First-principles data

[r2SCAN+rVV10] am-InGaZnO4 with a surface OH concentration of 6.9 per nm², surface Ga atom (bonded to 4 O, and to N of the adsorbate; 2.3 Å below the adsorbate-free surface's top heavy atom) beside intact adsorbed aniline, at a coverage of 0.86/nm² (remark: one small patch, and a learned potential made the glass; the surface is metastable, as it has a lower form): shortest Ga–O bond length = 1.84 Å, longest Ga–O bond length = 1.96 Å, Ga(surface)-N(adsorbate) bond distance = 2.26 Å